First-principles data

DFT (LDA) gives titanite-type CaGe2O5 (C2/c) a mh* (harmonic average over directions) of 2.621 m_0.